Task: estimate the MACE-MPA-0 (machine-learned potential) result for Rh₂CoPtAl₄ in R-3m (biaxially strained by +2% in the (0001) plane).
Answer: elastic strain energy 11.45 meV atom⁻¹ and mean in-plane stress σ∥ (positive = tensile) 6.663 GPa